{"compound": "N on O's site in a stack of amorphous Al2O3 between TiN(001) electrodes with 5.2 more O per nm²", "system": "5.3 Å from the electrode's outer plane at interface 1, in the amorphous Al2O3, at a site bonded to 3 Al, 8.6×10¹³ per cm²", "method": "LAK", "remark": "one site in one model; the defect moves or rebonds away from this site", "q at EF of the electrode [e]": 2, "number of electrons donated to the metal gate by the defect, Bader partitioning": 0.74, "charge state of the N atom by Bader charge partitioning [e]": -0.83}
{"compound": "interstitial oxygen in a monoclinic HfO₂(010) stack between TiN(001) electrodes, enriched by 3.7 O per nm²", "system": "defect in the m-HfO₂ layer, 6.7 Å away from the electrode's terminating plane at interface 1, at a density of 9.4 × 10¹³ cm⁻²", "method": "LAK", "remark": "one site in one model", "q at EF of the electrode [e]": -2, "number of electrons donated to the metal gate by the defect, Bader partitioning": -0.87, "charge state of the O atom by Bader charge partitioning [e]": -1.38}
{"compound": "N_O in the Mo(110)/m-HfO₂(010)/Mo(110) stack", "system": "in m-HfO₂, 7.1 Å from the outermost atomic plane of the electrode at interface 1, coordinated by 3 Hf, 9.4×10¹³ cm⁻²", "method": "r2SCAN", "remark": "one site in one model", "q at EF of the electrode [e]": -1, "number of electrons donated to the metal gate by the defect, Bader partitioning": -0.24, "charge state of the N atom by Bader charge partitioning [e]": -1.66, "d_min of the N atom (bond to Hf) [angstrom]": 1.960}